Compound, Symmetry, Case, Functional, Result, experimental value
ordered AlP₀.₂₅As₀.₇₅, #160, (0001) in-plane biaxial strain of -1%, r²SCAN, unit-cell edge length a 3.938 angstrom; unit cell dimension c 39.16 angstrom; D_calc 3.445 g/cm^3; mean nearest-neighbour (NN) spacing 2.410 angstrom; shortest bond length from As to its first coordination sphere 2.429 angstrom; first-shell As bond distance (max.) 2.455 angstrom, -
Y₂CoPdC, #123, -, r²SCAN, unit-cell edge length a 4.967 angstrom; unit cell dimension c 3.568 angstrom; D_calc 6.699 g/cm^3; mean nearest-neighbour (NN) spacing 2.319 angstrom, -
ScNi₅, #216, (111) in-plane biaxial strain of +0.8%, r²SCAN, unit-cell edge length a 6.633 angstrom; D_calc 7.704 g/cm^3; mean nearest-neighbour (NN) spacing 2.455 angstrom; shortest bond length from Sc to its first coordination sphere 2.742 angstrom; first-shell Sc bond distance (max.) 2.880 angstrom; ε_zz (z normal to the (111) plane) -0.613 %, -
CsK2PO4, I-42m, at 5 GPa, r²SCAN, unit-cell edge length a 6.104 angstrom; unit cell dimension c 7.311 angstrom; D_calc 3.731 g/cm^3; mean nearest-neighbour (NN) spacing 1.979 angstrom; mean P-site bond distance (CN = 4) 1.545 angstrom, -
VIr₅, #65, -, r²SCAN, unit-cell edge length a 3.823 angstrom; unit-cell edge length b 11.43 angstrom; unit cell dimension c 3.832 angstrom; D_calc 20.07 g/cm^3; mean nearest-neighbour (NN) spacing 2.663 angstrom; mean nearest-neighbour (NN) distance of vanadium for a coordination number of 12 2.681 angstrom, -
MgZr2Rh, P4mm, at 6 GPa, r²SCAN, unit-cell edge length a 3.206 angstrom; unit cell dimension c 7.238 angstrom; D_calc 6.910 g/cm^3; mean nearest-neighbour (NN) spacing 2.812 angstrom; first-shell Rh bond distance (max.) 2.727 angstrom; volumetric strain -5.438 %, -
Sn₂CdO₂Cl₂, #12, -, r²SCAN+rVV10, unit-cell edge length a 12.52 angstrom; unit-cell edge length b 3.641 angstrom; unit cell dimension c 8.001 angstrom; D_calc 5.100 g/cm^3; mean nearest-neighbour (NN) spacing 2.313 angstrom; β (conventional cell) 126.1 °, -
SnSi₅, #156, (0001) in-plane biaxial strain of -1.5%, r²SCAN, unit-cell edge length a 3.917 angstrom; unit cell dimension c 9.841 angstrom; D_calc 3.292 g/cm^3; mean nearest-neighbour (NN) spacing 2.377 angstrom; shortest bond length from Si to its first coordination sphere 2.336 angstrom; first-shell Si bond distance (max.) 2.591 angstrom, -
SiP, #8, -, r²SCAN+rVV10, unit-cell edge length a 6.087 angstrom; unit-cell edge length b 3.515 angstrom; unit cell dimension c 7.952 angstrom; D_calc 2.385 g/cm^3; mean nearest-neighbour (NN) spacing 2.262 angstrom; mean nearest-neighbour (NN) distance of silicon for a coordination number of 3 2.262 angstrom, SiP (Cmc21): density = 2.4 g/cm³ (powder)
CdPbF₆, #148, (0001) in-plane biaxial strain of -1.5%, r²SCAN, unit-cell edge length a 5.232 angstrom; unit cell dimension c 15.52 angstrom; D_calc 5.873 g/cm^3; mean nearest-neighbour (NN) spacing 2.095 angstrom; shortest bond length from F to its first coordination sphere 2.077 angstrom; first-shell F bond distance (max.) 2.221 angstrom, -
PuCl₃, #176, (0001) in-plane biaxial strain of +1.5%, PBEsol, unit-cell edge length a 7.397 angstrom; unit cell dimension c 4.101 angstrom; D_calc 5.989 g/cm^3; mean nearest-neighbour (NN) spacing 2.826 angstrom; shortest bond length from Pu to its first coordination sphere 2.826 angstrom; first-shell Pu bond distance (max.) 2.915 angstrom, "unstrained PuCl3 (Y(OH)3 type, P63/m): a = 7.395, c = 4.246 Å; unstrained PuCl3 (hexagonal, P63/m): density = 5.7 g/cm³ (293 K)"
B₃N₂P, #119, at p = 3 GPa, r²SCAN, unit-cell edge length a 2.775 angstrom; unit cell dimension c 11.83 angstrom; D_calc 3.335 g/cm^3; mean nearest-neighbour (NN) spacing 1.670 angstrom; shortest bond length from P to its first coordination sphere 1.857 angstrom; first-shell P bond distance (max.) 1.857 angstrom, -
MgCd2SeSTe, Cm, +2% biaxial strain in the (001) plane, HSE06, unit-cell edge length a 14.65 angstrom; unit-cell edge length b 4.436 angstrom; unit cell dimension c 5.991 angstrom; D_calc 4.598 g/cm^3; mean nearest-neighbour (NN) spacing 2.581 angstrom; shortest bond length from Mg to its first coordination sphere 2.467 angstrom, -
AgScSnO₄, #82, -, r²SCAN, unit-cell edge length a 5.212 angstrom; unit cell dimension c 9.248 angstrom; D_calc 4.436 g/cm^3; mean nearest-neighbour (NN) spacing 2.016 angstrom, -
CaPdCuZn, #160, -, r²SCAN, unit-cell edge length a 4.293 angstrom; unit cell dimension c 14.64 angstrom; D_calc 5.871 g/cm^3; mean nearest-neighbour (NN) spacing 2.600 angstrom, -
Ag2HgSnS3Se, Cm, -2% uniaxial strain along [010], r²SCAN, unit-cell edge length a 8.288 angstrom; unit-cell edge length b 8.002 angstrom; unit cell dimension c 7.363 angstrom; D_calc 5.821 g/cm^3; mean nearest-neighbour (NN) spacing 2.486 angstrom; shortest bond length from Sn to its first coordination sphere 2.421 angstrom, -